Crystal  Space group  Functional  E_form [eV/atom]
Fe2Al3Si  Fd-3m  r2SCAN meta-GGA  -0.26